r²SCAN+rVV10 gives La4SnAsSe2 [P2/m] a volume-specific absorption cross-section σ_abs/V of a small sphere in H₂O (400–700 nm) of 14 μm²/μm³ and a volume-specific absorption cross-section σ_abs/V of a small sphere in H₂O (700–1350 nm) of 7.8 μm²/μm³. r²SCAN+U predicts that flinkite (Mn3(AsO4)(OH)4) has an electron effective mass for density of states calculations of 17 m_0, a Nc at 300 K of 1.8e+21 cm^-3, an energy separation to the next conduction band of the same spin of 0.00 eV, a hole effective mass of 30 m_0, a mh* (DOS) of 14 m_0 and a NV (300 K) of 1.3e+21 cm^-3.